{"formula": "La2Ag2Sn", "sg": "P4/mbm", "xc": "DFT-r2SCAN", "electric field gradient (EFG) Vzz at lanthanum nuclei [×10²¹ V/m²]": -3.49, "quadrupole asymmetry parameter for lanthanum": 0.68, "absolute value of eQV_zz/h at the lanthanum nucleus [MHz]": 17.4, "max. NQR freq. (La) [MHz]": 3.54, "electric field gradient (EFG) Vzz at silver nuclei [×10²¹ V/m²]": 7.25, "quadrupole asymmetry parameter for silver": 0.10}